compound, case, functional, remark, result
amorphous InGaZnO4 with 6.9 OH per nm², "O atom (in CO2; bonded to C, and to 2 Zn of the surface) of reacted CO2 (turned into CHO3 (with OH from the slab, on In and Zn)), coverage 0.86 per nm²", r2SCAN ΔSCF on r2SCAN+rVV10 geometries, "not checked against measurements; one small patch, and a learned potential made the glass; the surface is metastable, as it has a lower form; other products may be lower", "ΔEB(O 1s) relative to C-bonded O in CO₂ gas -4.36 eV; initial-state contribution to the O 1s core-level shift relative to O bonded to C in gas-phase CO₂ -1.75 eV; O 1s core-level shift minus its initial-state part, relative to O bonded to C in gas-phase CO₂ -2.61 eV"
amorphous SiO2 with 1.4 free OH per nm², "etch step (*O)3Si(OH) + HCl(g) → (*O)3SiCl + H2O(g) (HCl replacing OH), at the Si that starts bonded to O at 1.62, O at 1.63, O at 1.65 and O at 1.66 Å, whose 1.62 Å bond breaks, 1.45 nm² cell", transition-state theory on RPBE//r2SCAN+rVV10, "r2SCAN+rVV10 missed its lab check on barriers; one patch of a glass that a learned potential made; one site of one small amorphous model; the surface is metastable, as it has a lower form", log10 of the reaction rate per free site in s⁻¹ from the gas phase at 1 Torr and 25 °C -16.8; log10 of the reaction rate per free site in s⁻¹ from the gas phase at 1 Torr and 250 °C -8.6; log10 of the reaction rate per free site in s⁻¹ from the gas phase at 1 Torr and 600 °C -4.1